NbPt2 (Immm) / LDA / density of states within about 0.2 eV of the Fermi level 0.551 states/eV per atom / mean Fermi velocity 6.123 10⁵ m/s
Ni5Si (P-62m) / r²SCAN / volume 10 Å³ per atom
Pd5Ge (Cmme) / MACE-MPA-0 (machine-learned potential) (remark: without LO-TO splitting) / highest zone-center phonon frequency 221 cm⁻¹
Pb3SnS4 (Pmma) / r²SCAN / volume 26 Å³ per atom
CoPtNiGa (P4/nmm) / PBEsol / density of states within about 0.2 eV of the Fermi level 0.954 states/eV per atom / spin polarisation near the Fermi level -60.49 % / largest spin moment on one atom 1.199 μB
chalcopyrite silver gallium sulfide / LDA / hole mass (harmonic mean over directions) 0.308 m_e / shear modulus (Hill average) 20.46 GPa / Young's modulus (Hill average) 56.42 GPa / elastic constant C11 99.21 GPa / elastic constant C12 72.60 GPa [expt.: shear modulus 19 GPa, Young's modulus 52 GPa, C11 87.9 GPa (tetragonal, single crystal, 298 K), C12 58.4 GPa (chalcopyrite, Brillouin scattering)]
Ba2TiRuO6 (P4/mmm) / PBEsol / lowest optical phonon at the zone centre (negative if imaginary) 66.55 cm⁻¹
C4H8N10O8 (P-1), -3% biaxial strain in the (001) plane / rVV10 / energy relative to the unstrained cell 2.165 meV/atom / mean in-plane stress, positive in tension -1.062 GPa
ordered Mg0.5Cd0.5TlF3 (P4/mmm), at 12 GPa / PBEsol (remark: doubtful) / hole mass (harmonic mean over directions) 0.788 m_e
V3CAs (Cmcm) / PET-OMAD-S (machine-learned potential) / bulk modulus 192 GPa
Sc2NbB6 (P6/mmm), +1.8% shear strain between [11-20] and [1-100] / SCAN+rVV10 / density of states within about 0.2 eV of the Fermi level 0.176 states/eV per atom / energy relative to the unstrained cell 2.555 meV/atom / shear stress 4.804 GPa
Ti2W3Ni (C2), at 2 GPa / v2-sregTM / density of states within about 0.2 eV of the Fermi level 0.897 states/eV per atom
VRe7 (P4/mmm), on the lattice of VW7 / HSE12 / density of states within about 0.2 eV of the Fermi level 0.561 states/eV per atom
K2GeBr6 (I4/m) / r²SCAN / volume 31 Å³ per atom
V3ZrS8 (R-3m) / PBEsol+DMFT / largest lasting moment of a d shell in the paramagnet 0.604 μB / largest instantaneous moment of a d shell 1.856 μB / mass enhancement of the quasiparticles 1.518
Al7P3As3Sb (Imm2) / TM / theoretical band gap 0.8 eV
CuMoF6 (R-3) / AM05 / net magnetic moment 0.1 μB per atom
lanthanum oxyorthosilicate (La2SiO5) (C2/c) / HSE12s / mean electron effective mass 0.68 electron masses
SbAlCl6 (C2/m), +1% biaxial strain in the (010) plane, other dimensions held / r2SCAN+D3(BJ) / energy relative to the unstrained cell -0.084 meV/atom / mean in-plane stress, positive in tension 0.168 GPa
rubidium lithium molybdate (RbLiMoO4) (P31c) / HSE06 (remark: doubtful) / mean electron effective mass 3.98 electron masses
YMnC2 (Cmcm), spins 90° spiral / r²SCAN / net magnetic moment 0.0 μB per atom
CdGe2 (R-3m), on the lattice of MgGe2 / r²SCAN / density of states within about 0.2 eV of the Fermi level 0.273 states/eV per atom / mean Fermi velocity 10.58 10⁵ m/s / shear modulus (Hill average) 24.53 GPa / Young's modulus (Hill average) 66.78 GPa / elastic constant C11 120.0 GPa / elastic constant C12 48.67 GPa
Cr3Zn3O8 (R-3m), spins up-up-down / HSE06 / net magnetic moment 0.1 μB per atom
CoRuNi2Si4 (P4mm) / r²SCAN (remark: doubtful: the average over energy may be far from the value at the Fermi level itself, and can even change the other way) / density of states within about 0.2 eV of the Fermi level 0.393 states/eV per atom